r2SCAN gives an In atom (bonded to 6 O; 3.70 Å from the defect) at interstitial H (charge -1; as H on metal; nearest metals In at 1.8 Å, Zn at 2.0 Å, Ga at 2.9 Å, Ga at 3.0 Å and Ga at 3.2 Å) in amorphous InGaZnO4 (remark: such values missed their lab check, which had only other elements; a learned potential made the glass; usually not the lowest form at this charge; includes a lasting rearrangement of the glass) a quadrupole coupling C_Q of ¹¹⁵In of -140 MHz and a field-gradient asymmetry η of 0.73.